Calculated properties

compound	theory	Ge-Br distance to the leaving ligand in the reactant [Å]	total Wiberg-Mayer bond order to the leaving ligand	relaxed force constant of the bond that breaks [N/m]	Bader charge on the leaving ligand in the reactant [e]	electronic dissociation energy to unrelaxed fragments [kJ/mol]
gas-phase reaction GeHBr3 → GeHBr2 + Br	PBE0-D3(BJ)	2.281	0.94	217	-0.43	334